First-principles data

Compound & Method & Remark & Log10 of the forward rate constant in s⁻¹ (200 °C) & Log10 of the forward rate constant in s⁻¹ (300 °C) & Log10 of the forward rate constant in s⁻¹ (400 °C) & Log10 of the backward rate constant in s⁻¹ (300 °C, per site at unit coverages) \\
\hline
Rh(111): CCCC* → 2 C2* & harmonic transition-state theory on optB88-vdW//rev-vdW-DF2 & the same calculation in rev-vdW-DF2 missed its lab check on barriers & -3.4 & -0.5 & 1.5 & 1.7 \\